Simulation summary

compound & symmetry & method & remark & result \\
\hline
cubic Co(100)/cubic SrPo(100) junction & - & r2SCAN+rVV10 & - & shortest nearest-neighbor distance across the interface 3.00 Å; dipole potential step across the interface 1.59 eV \\
Pnnm NiSb2(010) on R-3c InF3(01-12) & - & r2SCAN+rVV10 & - & shortest nearest-neighbor distance across the interface 2.13 Å; dipole potential step across the interface -2.27 eV \\
tetragonal Gd2BiO2(001)/cubic RbF(100) junction & - & r2SCAN+rVV10 & - & shortest nearest-neighbor distance across the interface 2.28 Å; dipole potential step across the interface 4.09 eV \\
LuScO3 & P63cm & r2SCAN meta-GGA & - & G-modulus 77 GPa; elastic modulus 200 GPa \\
tetragonal Ag2ZnSnS4(103)/rhombohedral KBrO3(11-20) junction & - & r2SCAN+rVV10 & - & work of separation per unit area 0.339 J m-2; shortest nearest-neighbor distance across the interface 2.15 Å; dipole potential step across the interface 1.41 eV \\
cubic RbF(100)/monoclinic Ca3WO6(001) junction & - & r2SCAN+rVV10 & - & work of separation per unit area 1.12 J m-2; shortest nearest-neighbor distance across the interface 2.23 Å; dipole potential step across the interface -2.14 eV \\
cubic SrO(100)/rhombohedral Sr3P2O8(01-12) junction & - & r2SCAN+rVV10 & - & work of separation per unit area 0.703 J m-2; shortest nearest-neighbor distance across the interface 2.43 Å; dipole potential step across the interface -0.280 eV \\
cubic CsF(100)/rhombohedral KTbS2(10-14) junction & - & r2SCAN+rVV10 & - & work of separation per unit area 0.646 J m-2; shortest nearest-neighbor distance across the interface 2.28 Å; dipole potential step across the interface -3.02 eV \\
P42/mnm IrO2(100) on Pm-3m BaZrO3(100), fit 2 & - & r2SCAN+rVV10 & this method failed a lab check: work of separation & work of separation per unit area 1.34 J m-2 \\
Al2Si3C4O & Cmc2_1 & r2SCAN+rVV10 & - & E_form -0.8 eV per atom \\
cubic Au(111)/monoclinic Sr2B2O5(001) junction & - & r2SCAN+rVV10 & - & shortest nearest-neighbor distance across the interface 2.38 Å; dipole potential step across the interface 1.53 eV \\
GaAs0.5Sb0.5/AlAs0.9375Sb0.0625 interface (substrate: InP(001)) & - & HSE06 + spin-orbit coupling & - & barrier height for electrons going from GaAs0.5Sb0.5 to AlAs0.9375Sb0.0625 0.103 eV; barrier height for holes going from GaAs0.5Sb0.5 to AlAs0.9375Sb0.0625 0.715 eV; calculated band gap Eg of GaAs0.5Sb0.5 0.741 eV; calculated band gap Eg of AlAs0.9375Sb0.0625 1.56 eV \\
ML MoS2 on a Tl(10-10) electrode & - & r2SCAN+rVV10 & - & rigid work of separation 0.457 J m-2; out-of-plane spacing between the 2D layer and the electrode 2.91 Å; work function Φ of the contact 3.66 eV; vacuum level (VL) shift due to the added sheet 0.832 eV \\
Mo2C(111)/Mo(110) interface & - & r2SCAN+rVV10 & - & interface separation energy 4.38 J m-2; work of adhesion Wad (at most 2γ_metal) 4.38 J m-2; equilibrium contact angle 72.6 degrees; vertical distance across the interface 1.69 Å \\
cubic BAs(110) with an orthorhombic CaAg(001) overlayer & - & r2SCAN+rVV10 with HSE06 band edges & this method failed a lab check: a barrier's change between two metals on one substrate & ΦBn 1.37 eV; ΦBp 0.381 eV \\
I4/mmm In(001) on Pnma BaBr2(100) & - & r2SCAN+rVV10 & this method failed a lab check: work of separation & work of separation per unit area 0.241 J m-2 \\